First-principles data

Ga3AlO6 (Cm) was studied in MACE-MPA-0 (machine-learned potential), where its formation energy equals -2.30 eV per atom. Na16Eu6C (Im-3m) was studied in PBE+U, where its formation energy equals 0.05 eV per atom. Within DFT (r2SCAN), WO3 (Cmcm) is found to have a longest distance from W to its first shell of neighbours of 2.105 Å. BaCaTi2O6 (I-42m) (biaxially strained by +3.6% in the (100) plane, cell otherwise fixed) was studied in HSE03, where its calculated smallest direct gap equals 3.072 eV. Within HSE06@PBE, ZnAl2O4 spinel is found to have a calculated smallest direct gap of 5.685 eV. Within DFT-PBEsol, Sn2Ge2Se3Te (P4/mmm) is found to have a volume of 25.3 Å³ per atom. Within rigid-ion Morse (force field), Zn2SnSiO6 (R3) is found to have a bulk modulus of 218 GPa. In the lab, InP (cubic, F-43m) shows a bulk modulus of 71 GPa. wurtzite InP was studied in optB88-vdW, where its bulk modulus equals 60 GPa. Within DFT-PBEsol, Mn2CoGaN (P4/mmm) is found to have a density of states within about 0.2 eV of the Fermi level of 0.860 states/eV per atom, a spin polarisation near the Fermi level of 5.72 % and a largest spin moment on one atom of 1.465 μB. Within DFT-PBEsol, AlBAs2 (Cm) is found to have a mean distance from the As site to its first shell of neighbours of 2.173 Å. Pt3Ag (Cmmm) was studied in DFT (r2SCAN) (remark: doubtful), where its mean Fermi velocity equals 4.964 10⁵ m/s. Within DFT (r2SCAN), W3GeSn5 (Fmm2) (remark: doubtful: it includes the strain energy of another functional's geometry) is found to have a formation energy of 0.45 eV per atom.